DFT results

Within DD-r²SCANH, AsRhZr (space group F$\bar{4}$3m, cubic) is found to have a theoretical min. direct gap of 1.985 eV.